Q: What does LAK on r²SCAN geometries give for a Zn atom (bonded to 5 O; 3.56 Å from the defect) at an O vacancy (charge 0; the missing O was bonded to 2 In, 1 Ga and 1 Zn; nearest metals Ga at 1.5 Å, In at 1.9 Å, Zn at 2.0 Å, In at 2.6 Å and Ga at 3.0 Å) in amorphous oxide with a metal composition of In:Ga:Zn = 3:1:2 (remark: such values missed their lab check; a learned potential made the glass; the sign means little, as η is near 1)?
A: The C_Q(⁶⁷Zn) is 13.2 MHz.

Q: What does ωB97M-V/SMD//B3LYP-D4 give for the aqueous-phase scission of the Si-O linkage by HF in the Si(CH3)(OH)2-OSi(OH)3 cluster representing a low-κ SiCOH dielectric (associative attack at 1 molar etchant, with 3 more water molecules included explicitly) (remark: this method missed its lab check)?
A: The gas-phase electronic contribution to ΔG‡ at 25 °C is -7.4 kJ mol⁻¹, the implicit solvation term in ΔG‡ (25 °C) is 9.9 kJ mol⁻¹, the zero-point correction to the Gibbs free energy barrier at 25 °C is 14.3 kJ mol⁻¹, the thermal contribution to the activation enthalpy (excluding zero-point energy) at 25 °C is -5.0 kJ mol⁻¹ and the entropic contribution (−TΔS‡) to the Gibbs free energy of activation at 25 °C is 63.4 kJ mol⁻¹.

Q: What does HSE give for a regular O atom near the interface of amorphous SiO2 on amorphous InGaZnO4 (3.3 Å into the amorphous InGaZnO4 from interface 1, total charge +1, reaction: O-H → H on another O, sought towards the channel's middle) (remark: one path at one site in one model; may include a change elsewhere in the stack; the products have a lower arrangement; not checked against measurements)?
A: The back-reaction barrier, Eb,rev is 0.46 eV and the reaction energy is -0.12 eV.

Q: What does r²SCAN give for interstitial N next to interstitial N in monoclinic HfO2 [P21/c] (charge +2, at a 3-fold site of O, C1 symmetry, local vibrational mode: the highest of 4, shared by the defect's N and N)?
A: The fraction of the mode's kinetic energy on the other of the two defect N atoms is 0.52 and the KE(N)/KE(mode) for one of the defect's two N atoms is 0.47.

Q: What does transition-state theory on rev-vdW-DF2//r²SCAN+rVV10 give for the reaction GeH4(g) → GeH3* + H* (dissociative adsorption) at the two atoms of one dimer (bare Si and bare Si) on clean Si(001)-2×1, strained by +3.0% in its plane (2.51 nm² cell) (remark: r2SCAN+rVV10 missed its lab check on barriers)?
A: The log10 of the rate in s⁻¹ per unoccupied site for gas-phase reactant at 1 Torr crossing the barrier at 400 °C is 3.2, the log10 of the rate in s⁻¹ per unoccupied site for gas-phase reactant at 1 Torr crossing the barrier at 600 °C is 3.2, the log10 of the rate in s⁻¹ per unoccupied site for gas-phase reactant at 1 Torr crossing the barrier at 800 °C is 3.2, the log10 of the rate in s⁻¹ per unoccupied site for gas-phase reactant at 1 Torr crossing the barrier at 1000 °C is 3.2, the log10 of the rate coefficient in s⁻¹ for crossing the barrier out of the adsorbed state at 400 °C is 10.0 and the log10 of the rate coefficient in s⁻¹ for crossing the barrier out of the adsorbed state at 600 °C is 10.5.

Q: What does LAK on r²SCAN geometries give for an O atom (neighbours Zn at 1.92 Å (which has 4 O), Ga at 2.02 Å (5 O), In at 2.26 Å (5 O), In at 2.37 Å (5 O); 2.54 Å from the defect) at an O vacancy (charge +1; the missing O was bonded to 2 In and 2 Zn; nearest metals In at 1.8 Å, Zn at 1.8 Å, Zn at 2.4 Å, In at 2.4 Å and Zn at 3.7 Å) in amorphous oxide with a metal composition of In:Ga:Zn = 2:1:3 (remark: a learned potential made the glass; it may ionize in a larger cell; this form is never the stable one in HSE06)?
A: The Ns↑ − Ns↓ in the atom's PAW sphere is 0.005 electrons and the p spin population ρp inside the atom's PAW sphere is 0.062 electrons.

Task: estimate the rev-vdW-DF2 with HSE06 band edges result for Mg in an interstitial position in α-quartz SiO2 (μi = μi(pure element) for every species) (remark: a lower state may be missing; an unsure finite-size correction; not checked against measurements).
Answer: defect formation energy at mid-gap -0.36 eV and most stable charge state with the Fermi level at midgap 2 e

Q: What does PBE0-D3(BJ)//ωB97X-D3(BJ) give for the TeH + NCO dissociation channel of the isolated TeH(NCO) molecule (remark: not checked against measurements)?
A: The energy required to break the bond at T = 0 K is 2.43 eV.